DFT results

surface reaction TiHF3(ads) + H(ads) → TiF3(ads) + H2(ads) on γ-TiAl(110), Al-terminated / optB88-vdW//rev-vdW-DF2 (remark: this method puts whole depositions too far uphill) / reaction energy E_rxn, non-interacting separate adsorbates: 1.17 eV
gaseous RhH, name: rhodium monohydride / binary-encounter-Bethe (BEB) theory on Hartree-Fock orbitals with an ωB97M-V threshold (remark: not checked against measurements; Hartree-Fock's electronic state may differ from DFT's) / total EI cross section (10 eV): 0.239 Å² / total EI cross section (12 eV): 0.698 Å² / total EI cross section (15 eV): 1.81 Å² / total EI cross section (20 eV): 3.33 Å² / total EI cross section (30 eV): 5.08 Å² / total EI cross section (50 eV): 6.27 Å²
Ru(0001), with a quarter layer of O in hcp hollows (2×2), C atom (in C4H10Ga; bonded to 3 H and C; one of 2 alike) of reacted GaEt3 (split into C4H10Ga (on Ru) and C2H5 (on Ru)), coverage 0.99 per nm² / PBEsol ΔSCF on r2SCAN+rVV10 geometries (remark: not checked against measurements; other products may be lower) / ΔE_B(C 1s) relative to C bonded to 3 H and C in GaEt3(g), after adding the adsorbate-free surface's work function Φ: -0.97 eV
gaseous In(NHMe), name: (methylamido)indium / ωB97M-V//ωB97X-D3(BJ) / ΔE for cation relaxation from the neutral equilibrium structure: -0.60 eV
tetragonal rutile stannic oxide, Sn vacancy defect, charge -3, spin 1/2, about C1 symmetry, nucleus: O with 2 Sn at 2.06 to 2.10 Å, with the most spin / HSE / smallest-magnitude principal value of the ¹⁷O hyperfine tensor: 80.3 MHz / intermediate-magnitude principal value of the ¹⁷O hyperfine tensor: 84.4 MHz / ¹⁷O HFC principal value A_ii (greatest in magnitude): -318 MHz / core spin-polarisation contribution to A_iso(¹⁷O): 114 MHz
gaseous SiCl(NMe2)3, name: chlorotris(dimethylamino)silane / ωB97X-D3(BJ) / interatomic distance d(Si-Cl): 2.087 Å / centre-to-ligand Si–N distance: 1.700 Å / smallest chlorine–silicon–nitrogen angle: 106 degrees / maximum Cl-Si-N angle: 109 degrees / smallest N–Si–N valence angle: 109 degrees / largest ∠N–Si–N: 113 degrees
ion-pair production in the gas phase (e + PO2Br → PO2⁺ + Br⁻ + e) / ωB97M-V//ωB97X-D3(BJ) (remark: not checked against measurements) / thermochemical threshold at 0 K: 10.34 eV
amorphous SiBCN with 8 at.% H (Si28B24N54C8H10 model), reaction B-N + NH3 → B-NH2 + H-N of one molecule with one B-N bond, at one 1.46 Å bond picked for a low transition state, with the attacked B bonded to 1 N and 2 C, and the leaving N to 1 B and 2 Si at angles of 98° and 130° to the bond / r2SCAN+rVV10 (remark: barely checked against measurements; the glass is a bond-switching model; this glass's gap and easiest reactions may be those of defects; probably about 0.2 eV too low, to judge by coupled cluster on molecules; the attacked bond doesn't fully break) / saddle-point energy (isolated molecule + pristine glass taken as zero): -0.09 eV / transition-state energy above the molecule's lowest state beside the bond: 1.23 eV
non-crystalline HfO2 with 6.7 F atoms per square nanometre, top Hf atom (originally bonded to 5 F and 1 O) carrying 1 NH3, 1.19 nm² cell / r2SCAN+rVV10 (remark: a state may be metastable; one patch of a glass that a learned potential made; the surface is metastable, as it has a lower form) / Bader net atomic charge (NAC) of Hf: 2.77 e / net Bader charge of all ligands: 0.14 e / outward atomic displacement of Hf: -0.76 Å / shortest bond distance from the Hf atom to the surface: 1.99 Å / number of bonds still linking the Hf atom to the surface: 7
Cl-covered Si(110), reaction SiH2(g) + Cl* → SiH2Cl* (insertion in a surface bond) at a surface Si atom, 1.25 nm² cell / HSE06-D3(BJ)//r2SCAN+rVV10 with a ωB97M-V cluster correction (remark: not checked against measurements; a structure isn't fully relaxed; includes the strain of a crowded layer) / pre-reaction adsorption energy, negative when bound: -0.41 eV / reaction energy ΔE, separated reactants → product: -2.40 eV
Cu in Fm-3m, Al-O pair (Al on Cu's site and interstitial O), 108-site supercell / RPBE on rescaled r2SCAN geometries (remark: not checked against measurements; only an order of magnitude, with no vibrational entropy) / equilibrium log₁₀[c_pair/(c_1 c_2)] in dilute solution at 100 °C (c_1 and c_2 for unpaired atoms, all concentrations per host atom): 10.2 / equilibrium log₁₀[c_pair/(c_1 c_2)] in dilute solution at 400 °C (c_1 and c_2 for unpaired atoms, all concentrations per host atom): 6.0
the gas-phase dissociation MoCp2(OMe)⁻ → MoCp(OMe)⁻ + Cp / ωB97M-V//ωB97X-D3(BJ) (remark: not checked against measurements) / energy of dissociation at 0 K: 3.60 eV
a-SiO2 in the dried state (surface concentration of free OH: 1.4/nm²) with Si sites that are strained and exposed, reaction SnCl4 → SnCl3* + Cl* (opening one of the surface's Si-O bonds), 1.45 nm² cell / HSE06-D3(BJ)//r2SCAN+rVV10 (remark: r2SCAN+rVV10 missed its lab check on barriers; an unconfirmed saddle; one patch of a glass that a learned potential made; the slab has a lower form) / activation barrier from the adsorbed state: 0.63 eV / transition-state energy referenced to the reactants at infinite separation: -0.33 eV
pristine MgO (100) facet, O atom (bonded to H and C, and to Mg of the surface; donating an H bond to O) of intact adsorbed acetylacetone (enol), coverage 0.71 per nm² / HSE06 ΔSCF on r2SCAN+rVV10 geometries (remark: at best metastable, as a reacted form is lower; less sure, as electrons probably drifted into a level that the hole pulls down) / binding energy E_b of the oxygen 1s level with respect to the vacuum level of the surface without adsorbates (calibrated to one measured line): 538.59 eV / O 1s binding energy shift relative to the substrate peak: 4.90 eV
OH neutral loss (Pd(OH)2⁻ → Pd(OH)⁻, gas phase) / ωB97M-V//ωB97X-D3(BJ) (remark: not checked against measurements) / energy of dissociation at 0 K: 3.60 eV
gas-phase protolysis Pt(MeCp)(CH3)3 + N2H4 → Pt(NH2NH)(CH3)3 + MeCpH, MeCpH: 1-methylcyclopentadiene / transition-state theory with Eckart tunneling on PW6B95-D3(BJ)//ωB97X-D3(BJ) (remark: the same calculation in ωB97M-V missed its lab check on rates) / log10 of the high-pressure-limit rate constant (cm³ molecule⁻¹ s⁻¹) at 100 °C: -31.5 / log10 of the high-pressure-limit rate constant (cm³ molecule⁻¹ s⁻¹) at 200 °C: -28.0 / log10 of the high-pressure-limit rate constant (cm³ molecule⁻¹ s⁻¹) at 300 °C: -25.7 / log10 of the high-pressure-limit rate constant (cm³ molecule⁻¹ s⁻¹) at 400 °C: -24.1
the gas-phase ion-pair formation e⁻ + GaH2(OH) → GaH(OH)⁺ + H⁻ + e⁻ / PBE0-D3(BJ)//ωB97X-D3(BJ) (remark: not checked against measurements) / thermochemical threshold at 0 K: 9.93 eV
low-density amorphous InGaZnO4 (5.53 g/cm³), O atom (bonded to 2 In, 1 Ga and 1 Zn; 2.86 Å from the defect) at an O vacancy holding one H (charge +1; as H on metal; the missing O was bonded to 1 In, 1 Ga and 1 Zn; nearest metals Zn at 1.9 Å, In at 2.1 Å, Ga at 2.7 Å, Zn at 3.4 Å and Zn at 3.4 Å) / r²SCAN (remark: not checked against measurements; a learned potential made the glass; includes a lasting rearrangement of the glass; without the cell's charged background, about 0.2 eV higher per unit of positive charge; with the core hole its sign may differ) / initial-state ΔBE(O 1s) vs. the O mean in the defect-free film: 0.29 eV / O 1s BE shift (initial state only, same atom, defective minus pristine): 0.01 eV
pentatitanium trisilicide (Ti5Si3) in P63/mcm, (10-11) facet, outer planes as cut: TiSi/Ti/Si/Ti2 at depths of 0.0/0.3/0.4/1.0 Å / rev-vdW-DF2 (remark: not checked against measurements) / surface formation energy (at mid-range chemical potentials): 2.5 J m⁻² / surface formation energy (Si-poor limit): 2.5 J m⁻² / surface formation energy (Si-rich limit): 2.5 J m⁻²
nickel monoaluminide (NiAl) in Pm-3m, C atoms randomly occupying interstitial sites, 6.1 per 100 lattice sites, begun on the site that a DFT search chose / LDA on PBEsol geometries (remark: the interstitials may not be on their most stable site; many interstitials left their starting site; a cell changed shape, which a film might not allow; not fully relaxed) / DOS at E_F: 0.36 states/(eV atom)
the reaction Al(C2H5)2* → Al(C2H5)* + C2H5* on Al/Ir-terminated IrAl(110) / optB88-vdW//rev-vdW-DF2 (remark: the same calculation in rev-vdW-DF2 missed its lab check) / E_TS − E_IS, with the adsorbed reactant as initial state: 0.34 eV
polar o-HfO2 with 6.25% of the cations replaced by Sr and 3.12% of the O sites left vacant as compensation, stress-free, one quasi-random Hf30Sr2O62 cell, uniform polarization reversal through the tetragonal structure / r2SCAN+rVV10 (remark: the tetragonal structure is distorted) / V_TS per cation: 33.82 Å^3 / computed band gap E_g (at the transition state): 4.2 eV
OSG (SiCOH) with one methyl group per Si atom (modeled as Si22C22O33H66), reaction Si-O + HCl → Si-Cl + H-O of one molecule with one Si-O bond, at one 1.64 Å bond picked for a low transition state, with the attacked Si bonded to O at 1.62, O at 1.64, O at 1.65 and C at 1.84 Å, and the leaving O to 2 Si at an angle of 127° to the bond / r2SCAN+rVV10 (remark: barely checked against measurements; the glass is a bond-switching model; probably about 0.2 eV too low, to judge by coupled cluster on molecules) / saddle-point energy (isolated molecule + pristine glass taken as zero): 0.81 eV / transition-state energy above the molecule's lowest state beside the bond: 1.30 eV
the gas-phase silylation CuCl + Si2Cl6 → Cu(SiCl3) + SiCl4 / CCSD(T)//ωB97X-D3(BJ) (remark: not checked against measurements) / enthalpy change from reactants to products at 298 K: -38.0 kJ mol⁻¹
amorphous Ga2O3 (a-Ga2O3), O atom (bonded to 4 Ga; 3.16 Å from the defect) at an O vacancy holding one H (charge -1; as H on metal; the missing O was bonded to 3 Ga; nearest metals Ga at 1.7 Å, Ga at 1.9 Å, Ga at 2.3 Å, Ga at 3.4 Å and Ga at 3.6 Å) / LAK on r2SCAN geometries (remark: such values missed their lab check; a learned potential made the glass; metals trap two of the electrons, and in HSE06 such forms are almost never as stable as charge +1) / ¹⁷O quadrupolar coupling constant C_Q: -2.54 MHz
α-tellurium dioxide, H incorporated on the O sublattice, with the pure elements as reservoirs / r2SCAN with HSE06 band edges (remark: not checked against measurements) / ΔH_f (E_F = E_VBM + E_g/2): 2.51 eV / equilibrium charge state for a mid-gap Fermi level: 1 e
anatase TiO2 supercell of 8 formula units with 1 Lu substituting for Ti and 1 F for O, lowest arrangement found, stress-free, space group Cmm2, the ideal anatase cell's axes a ≤ b, single domain at 0 K and fixed strain / DFT-LDA (remark: the same calculation in r2SCAN+rVV10 missed its lab check) / effective dielectric constant along the b axis over a ±1 MV/cm field range: 77.8 / induced polarization ΔP along b at E = 1 MV/cm: 6.80 μC/cm2 / ESD at 1 MV/cm along b: 3.24 J/cm³
bond scission of adsorbed SiCl2OCH(CH3)2 that gives CH3CH(CH3)O* and SiCl2* on Si-terminated C54-type TiSi2(111) / RPBE//rev-vdW-DF2 (remark: not checked against measurements) / reaction energy E_rxn, non-interacting separate adsorbates: 0.47 eV
α-In2Se3-type monolayer of In2Se3 in its polar form, the polar form is taken with its fourfold metal below and sixfold above, doped by two symmetric gates, carriers at 300 K, atoms held fixed / GGA-PBEsol (remark: not checked against measurements; rough if the carriers fill a light pocket) / E_F − E_VBM at a hole doping of 10×10¹³ cm⁻²: -40 meV / E_F − E_VBM at a hole doping of 3×10¹³ cm⁻²: 8 meV / E_F − E_VBM at a hole doping of 1×10¹³ cm⁻²: 42 meV / electron chemical potential referenced to the conduction band minimum (CBM) at n_2D = 1×10¹³ cm⁻²: 111 meV / electron chemical potential referenced to the conduction band minimum (CBM) at n_2D = 3×10¹³ cm⁻²: 321 meV
Se-site CH substitutional in a freestanding trigonal-prismatic (2H) MoSe2 monolayer / r2SCAN+rVV10 (remark: a carrier spreads over the cell; a lower bound, as the guest's own compounds aren't counted; not checked against measurements) / formation energy of the neutral defect under Mo-rich conditions, with C from graphite and H from H2 gas: 1.39 eV / formation energy of the neutral defect under Se-rich conditions, with C from graphite and H from H2 gas: 2.41 eV
the gas-phase dissociative ionization e⁻ + GaMe2(OH) → GaMe2 + OH⁺ + 2 e⁻ / B2GP-PLYP-D3(BJ)//ωB97X-D3(BJ) (remark: not checked against measurements) / thermochemical threshold at 0 K: 17.62 eV
wz-AlN:Ca,Ti with 8.33% Ca and 8.33% Ti as percentages of all cation sites, (0001) film at -1% biaxial strain, one quasi-random Al40Ca4Ti4N48 cell, single domain / GGA-PBEsol (remark: the same calculation in r2SCAN+rVV10 missed its lab check) / clamped-film piezoelectric coefficient d33,f along the film normal: 5.22 pm/V